Calculated properties

Q: What does r2SCAN+rVV10 give for CsMo₆Te₇ in R3̄?
A: The principal EFG component Vzz at the Cs site is 3.02 ×10²¹ V/m², the Cs-site field-gradient asymmetry parameter is 0.00, the magnitude of the Cs quadrupole coupling constant is 0.250 MHz and the Cs NQR frequency ν_NQR (highest line) is 0.054 MHz.

Q: What does DFT (r2SCAN) give for YTiFe₄ in F4̄3m?
A: The principal EFG component Vzz at the Y site is 0.00 ×10²¹ V/m², the principal EFG component Vzz at the Ti site is 0.00 ×10²¹ V/m², the principal EFG component Vzz at the Fe site is -7.40 ×10²¹ V/m² and the Fe-site field-gradient asymmetry parameter is 0.00.